Simulation summary

Compound & Space group & Case & Method & Result \\
\hline
Ti2N2S & I4/mmm & - & r²SCAN+SOC & heat of formation -1.6 eV per atom \\
Cs2TaOBr4Cl & I4mm & - & DFT (r2SCAN) & highest phonon frequency at q = 0 for the cell used in the calculation 932.2 cm^-1; mixing enthalpy with respect to I4mm Cs2TaOCl5 and I4mm Cs2TaOBr5 7.231 meV/atom \\
intermetallic FrRb2Ag3Bi2 & R-3m & - & DFT (PBEsol) & m_e* 0.24 m_e \\
PbSiGe6 & I-4 & +2% biaxial strain in the (001) plane & PET-OMAD-S (machine-learned potential) & volume per atom 25 Å³ per atom \\
intermetallic Pt5Mg & P4/mmm & on the lattice of Pt5Ag & MACE-MPA-0 (machine-learned potential) & lowest optical phonon frequency at Γ (imaginary shown as negative) 43.22 cm^-1 \\
WC-type HfS & - & +2.4% biaxial strain in the (11-20) plane & BLYP & near-Fermi-level density of states (DOS, window half-width ≈ 0.2 eV) 0.070 states/eV per atom; total energy per atom referenced to zero strain 15.47 meV/atom; average in-plane normal stress (+ tensile, − compressive) 5.647 GPa \\
La2O2Te & I4/mmm & +2.25% uniaxial strain along [110], other dimensions held & DFT (r2SCAN) & total energy per atom referenced to zero strain 4.844 meV/atom; longitudinal stress in uniaxial tension (+) or compression (−) 3.189 GPa \\
Sn2TeSe4S2 & C2 & - & rVV10 & heat of formation -0.2 eV per atom \\